[r2SCAN] CuNi2Ti [Pmmn], magnesium at the titanium position (MgTi), site fraction 1/8: density of states N(E) averaged over approximately E_F ± 0.4 eV = 0.551 states/eV per atom
[HSE06] Al3ZnSc2 [R-3m], niobium at the scandium position (NbSc), site fraction 1/8: density of states N(E) averaged over approximately E_F ± 0.4 eV = 0.491 states/eV per atom
[HSE06] BaSbAs [P3m1], aluminum at the arsenic position (AlAs), site fraction 1/9 (remark: doubtful: the cells may differ in a second way, such as a distortion that only some of them made, so their differences needn't come from the stated change): density of states N(E) averaged over approximately E_F ± 0.4 eV = 0.352 states/eV per atom
[r2SCAN] Sn2Si4C3Ge3 [Pm] (remark: doubtful): density of states N(E) averaged over approximately E_F ± 0.4 eV = 0.208 states/eV per atom